H2O adsorbed on C2H5-precovered Ru(0001) with 5.9 C2H5 per nm², A = 1.02 nm² by rev-vdW-DF2 → q_Bader(ads) -0.02 e, change in work function due to adsorption 0.06 eV, harmonic ν_max of the adsorbate 3747 cm⁻¹